rubidium gallium oxide (RbGaO2) (Fd-3m, no. 227), biaxially strained by +1% in the (001) plane; LDA; elastic strain energy: 0.412 meV/atom; average in-plane stress (σxx + σyy)/2 (tensile > 0): 0.374 GPa
LaYO3 (lanthanum yttrium oxide) (P-3m1, no. 164), biaxially strained by +0.5% in the (10-10) plane; r2SCAN; elastic strain energy: 0.231 meV/atom; average in-plane stress (σxx + σyy)/2 (tensile > 0): 0.492 GPa
yttrium lanthanum chloride (YLaCl6) (P-6, no. 174), +3% equibiaxial strain in (0001), other strain components zero; PET-OMat-S+D3(BJ) (machine-learned potential); elastic strain energy: 9.239 meV/atom; average in-plane stress (σxx + σyy)/2 (tensile > 0): 1.847 GPa
titanium chromium aluminum carbide (TiCrAlC) (P-3m1, no. 164), biaxially strained by +1% in the (0001) plane; PET-MAD-S 1.6 (machine-learned potential); elastic strain energy: 1.713 meV/atom; average in-plane stress (σxx + σyy)/2 (tensile > 0): 2.170 GPa
Cs2LiVO4 (Cmc21), +1% biaxial strain in the (001) plane; SevenNet-l3i5 (machine-learned potential); elastic strain energy: 0.666 meV/atom; average in-plane stress (σxx + σyy)/2 (tensile > 0): 0.520 GPa
Pb2ScSbO6 (P4/mmm, no. 123), biaxially strained by +2.4% in the (100) plane; MACE-MPA-0 (machine-learned potential); elastic strain energy: 12.40 meV/atom; average in-plane stress (σxx + σyy)/2 (tensile > 0): 5.757 GPa
Si4GeC3 (P-43m), -2% uniaxial strain along [111]; PW91; elastic strain energy: 5.001 meV/atom; uniaxial tensile stress (negative in compression): -6.186 GPa
ZrSnS4, sheet, +2% uniaxial strain in its plane, at right angles to a shortest lattice vector; MACE-MPA-0 (machine-learned potential); elastic strain energy: 2.922 meV/atom; in-plane uniaxial stress (+ tensile, − compressive): 1.136 N/m
Zn2TeSe (P-4m2), +1% biaxial strain in the (100) plane; PET-MAD-S 1.6 (machine-learned potential); elastic strain energy: 1.576 meV/atom; average in-plane stress (σxx + σyy)/2 (tensile > 0): 1.000 GPa
Ge9Si (R3m, no. 160), biaxially strained by -1% in the (0001) plane; PBEsol; elastic strain energy: 2.650 meV/atom; average in-plane stress (σxx + σyy)/2 (tensile > 0): -1.790 GPa
t-zirconia, +1% axial strain along [001] at fixed cross-section; PBE; elastic strain energy: 0.765 meV/atom; uniaxial tensile stress (negative in compression): 2.387 GPa
Au2Sc2O3Se3 (C2, no. 5), -1% uniaxial deformation along [100]; PBEsol; elastic strain energy: 0.714 meV/atom; uniaxial tensile stress (negative in compression): -1.297 GPa
In2Na2GeS6 (Cc, no. 9), +0.75% uniaxial deformation along [100]; PET-OMAD-S (machine-learned potential); elastic strain energy: 0.024 meV/atom; uniaxial tensile stress (negative in compression): 0.095 GPa
AgPd (P3m1), +2.4% biaxial strain in the (11-20) plane; EAM (force field); elastic strain energy: 9.747 meV/atom; average in-plane stress (σxx + σyy)/2 (tensile > 0): 4.047 GPa
hafnium zirconium niobium oxide (HfZr2NbO8) (Pmm2, no. 25), -0.8% uniaxial deformation along [001]; PBE; elastic strain energy: 0.648 meV/atom; uniaxial tensile stress (negative in compression): -2.009 GPa
CuAu-ordered GaInP2, +2% equibiaxial strain in (001), other strain components zero; PBE; elastic strain energy: 8.124 meV/atom; average in-plane stress (σxx + σyy)/2 (tensile > 0): 2.735 GPa
Ga2In2P3As (R3m, no. 160), +1% uniaxial deformation along [0001]; GFN1-xTB (tight binding); elastic strain energy: 0.801 meV/atom; uniaxial tensile stress (negative in compression): 1.057 GPa
copper tin oxide (CuSnO2), sheet, strained +0.75% along both in-plane axes; PBEsol; elastic strain energy: 1.248 meV/atom; average in-plane stress (tensile positive): 0.819 N/m
BaSrTi2O6 (Pm), +2.4% biaxial strain in the (100) plane; rigid-ion Morse (force field) (remark: doubtful); elastic strain energy: 9.386 meV/atom; average in-plane stress (σxx + σyy)/2 (tensile > 0): 4.853 GPa
CaLu2ZrCu4 (R-3m), +1.5% uniaxial strain along [0001]; MACE-MPA-0 (machine-learned potential); elastic strain energy: 0.971 meV/atom; uniaxial tensile stress (negative in compression): 1.043 GPa
MgRuSn4 intermetallic (I4/mcm, no. 140), biaxially strained by +1.2% in the (001) plane; PET-OMat-S (machine-learned potential); elastic strain energy: 2.997 meV/atom; average in-plane stress (σxx + σyy)/2 (tensile > 0): 1.769 GPa
cubic cesium zirconium iodide, biaxially strained by -0.8% in the (001) plane; PBEsol; elastic strain energy: 0.306 meV/atom; average in-plane stress (σxx + σyy)/2 (tensile > 0): -0.144 GPa
Nb2Ta2AsP3 (Pmm2, no. 25), -2.4% uniaxial deformation along [100]; PBEsol; elastic strain energy: 7.412 meV/atom; uniaxial tensile stress (negative in compression): -6.210 GPa
MoTaS2Se2 (P3m1, no. 156), biaxially strained by +3% in the (0001) plane; PBE+D3(BJ); elastic strain energy: 23.82 meV/atom; average in-plane stress (σxx + σyy)/2 (tensile > 0): 6.468 GPa
frankdicksonite (barium fluoride), -3% equibiaxial strain in (110), other strain components zero; MACE-MPA-0 (machine-learned potential); elastic strain energy: 15.59 meV/atom; average in-plane stress (σxx + σyy)/2 (tensile > 0): -4.221 GPa
cadmium zinc sulfide (CdZnS2) (Cm, no. 8), +1% axial strain along [001] at fixed cross-section; Stillinger-Weber (force field); elastic strain energy: 0.817 meV/atom; uniaxial tensile stress (negative in compression): 1.134 GPa
HfGe2Si3N8 (Pm, no. 6), biaxially strained by +1.6% in the (100) plane; MACE-MPA-0 (machine-learned potential); elastic strain energy: 4.955 meV/atom; average in-plane stress (σxx + σyy)/2 (tensile > 0): 3.667 GPa
cesium mercury fluoride (Cs2HgF4) (I4/mmm, no. 139), +3% equibiaxial strain in (001), other strain components zero; MACE-MPA-0+D3(BJ) (machine-learned potential); elastic strain energy: 8.933 meV/atom; average in-plane stress (σxx + σyy)/2 (tensile > 0): 1.956 GPa
tin germanide (SnGe3) (R3m, no. 160), biaxially strained by +0.5% in the (0001) plane; GFN1-xTB (tight binding); elastic strain energy: 0.482 meV/atom; average in-plane stress (σxx + σyy)/2 (tensile > 0): 0.584 GPa
Sn2PI (Pmc21, no. 26), biaxially strained by -1.5% in the (100) plane; r2SCAN+rVV10 (remark: doubtful: it includes the strain energy of another functional's geometry); elastic strain energy: 1.742 meV/atom
HfO2 (P42/nmc), -1% biaxial strain in the (001) plane; PET-OMAD-S (machine-learned potential); elastic strain energy: 3.924 meV/atom; average in-plane stress (σxx + σyy)/2 (tensile > 0): -5.912 GPa
magnesium tin sulfide (MgSnS2), sheet, εxx = +4%, other strain components zero, x ∥ shortest lattice vector; r2SCAN; elastic strain energy: 10.24 meV/atom; in-plane uniaxial stress (+ tensile, − compressive): 2.351 N/m